We ran rev-vdW-DF2 on the reaction Ru(C6H6)(chd)* → Ru(cyclo[CH2CHCHCHCHCH])(C6H6)* + H* on Ru(10-15) precovered with 5.9 NH per nm² (1.69 nm² cell, chd: 1,3-cyclohexadiene) (remark: the barrier may be far too high, as the path may not begin at the reactant's lowest pose; the layer rearranges into a higher form than its reference, and a lower one may exist; the search may have missed a lower arrangement of the layer; DFT didn't follow the whole path) and found that its breaking C-H bond distance at the TS is 1.11 angstrom, its imaginary frequency of the transition state (magnitude, rigid slab) is 91 1/cm, its transition-state net Bader charge of the adsorbate is -0.57 e and its ΔZPE‡ (forward) is -0.07 eV. We ran rev-vdW-DF2 on CH$_{2}$OH* → CHOH* + H* on η2-CuAl(001) (Al/Cu-terminated, axis convention b < c < a) and found that its breaking C-H bond distance at the TS is 2.21 angstrom, its imaginary frequency of the transition state (magnitude, rigid slab) is 257 1/cm, its transition-state net Bader charge of the adsorbate is -1.02 e and its ΔZPE‡ (forward) is -0.17 eV. When the reaction cyclo[CH$_{2}$CH$_{2}$CH$_{2}$CH$_{2}$CH$_{2}$CH$_{2}$]* → cyclo[CH$_{2}$CH$_{2}$CH$_{2}$CH$_{2}$CH$_{2}$CH]* + H* on Si/Ti-terminated C54-TiSi$_{2}$(131) (axes a < b < c) is calculated with rev-vdW-DF2, the breaking C-H bond distance at the TS is 1.85 angstrom, the imaginary frequency of the transition state (magnitude, rigid slab) is 144 1/cm, the transition-state net Bader charge of the adsorbate is -0.75 e and the ΔZPE‡ (forward) is -0.20 eV. When the reaction Ni(dmap)2* → Ni(CH3N(CH3)CHCH(CH3)O)(dmap)* + H* on Ni/Si-terminated NiSi(111) precovered with 3.9 CH3 per nm² (1.54 nm² cell, dmap: 1-dimethylamino-2-propoxide) is calculated with rev-vdW-DF2 (remark: the layer rearranges into a higher form than its reference, and a lower one may exist), the breaking C-H bond distance at the TS is 2.09 angstrom, the imaginary frequency of the transition state (magnitude, rigid slab) is 793 1/cm, the transition-state net Bader charge of the adsorbate is -2.17 e and the ΔZPE‡ (forward) is -0.25 eV. When dissociation of adsorbed CH$_{3}$NH$_{2}$ into CH$_{2}$NH$_{2}$* and H* on Al-terminated Ni$_{2}$Al$_{3}$(10$\bar{1}$1) is calculated with rev-vdW-DF2, the breaking C-H bond distance at the TS is 1.50 angstrom, the imaginary frequency of the transition state (magnitude, rigid slab) is 1349 1/cm, the transition-state net Bader charge of the adsorbate is -0.88 e and the ΔZPE‡ (forward) is -0.20 eV. We ran rev-vdW-DF2 on the reaction Ir(EtCp)(chd)* → Ir(cyclo[CH2CHCHCHCHCH])(EtCp)* + H* on Ir(111) precovered with 3.7 NH per nm² (1.61 nm² cell, chd: 1,3-cyclohexadiene) (remark: the layer has a lower arrangement that the search missed; the search may have missed a lower arrangement of the layer) and found that its breaking C-H bond distance at the TS is 1.87 angstrom, its imaginary frequency of the transition state (magnitude, rigid slab) is 310 1/cm, its transition-state net Bader charge of the adsorbate is 0.44 e and its ΔZPE‡ (forward) is -0.16 eV. We ran rev-vdW-DF2 on the surface reaction CH$_{2}$C* → CHC* + H* over θ-CuAl$_{2}$(101) (Al/Cu termination) and found that its breaking C-H bond distance at the TS is 1.78 angstrom, its imaginary frequency of the transition state (magnitude, rigid slab) is 818 1/cm, its transition-state net Bader charge of the adsorbate is -2.77 e and its ΔZPE‡ (forward) is -0.19 eV. We ran rev-vdW-DF2 on the surface dissociation step CH$_{3}$C(C)NH$_{2}$* + * → CH$_{2}$C(C)NH$_{2}$* + H* on Co/Si-terminated CoSi$_{2}$(110) (remark: the barrier may be too low, as DFT didn't follow the whole path) and found that its breaking C-H bond distance at the TS is 1.66 angstrom, its imaginary frequency of the transition state (magnitude, rigid slab) is 494 1/cm, its transition-state net Bader charge of the adsorbate is -1.65 e and its ΔZPE‡ (forward) is -0.14 eV. We ran rev-vdW-DF2 on the elementary step C$_{2}$H$_{5}$* → CH$_{3}$CH* + H* on D0₂₃-type ZrAl$_{3}$(110) with Al termination and found that its breaking C-H bond distance at the TS is 1.69 angstrom, its imaginary frequency of the transition state (magnitude, rigid slab) is 1201 1/cm, its transition-state net Bader charge of the adsorbate is -1.42 e and its ΔZPE‡ (forward) is -0.17 eV. When the reaction CH3* → CH2* + H* on Si-terminated Mo3Si(110) precovered with 7.4 CH3 per nm² (simulation cell of 1.35 nm² in the surface plane) is calculated with rev-vdW-DF2 (remark: the layer has a lower arrangement that the search missed; the barrier may be too high, as the path starts above the reactants' lowest state), the breaking C-H bond distance at the TS is 1.70 angstrom, the imaginary frequency of the transition state (magnitude, rigid slab) is 820 1/cm, the transition-state net Bader charge of the adsorbate is -1.03 e and the ΔZPE‡ (forward) is -0.14 eV. We ran rev-vdW-DF2 on the reaction CH* → C* + H* on Si-terminated tetragonal WSi2(112) precovered with 4.8 Cl per nm² (simulation cell of 1.24 nm² in the surface plane) (remark: the surface itself rearranges) and found that its breaking C-H bond distance at the TS is 1.87 angstrom, its imaginary frequency of the transition state (magnitude, rigid slab) is 643 1/cm, its transition-state net Bader charge of the adsorbate is -2.04 e and its ΔZPE‡ (forward) is -0.15 eV.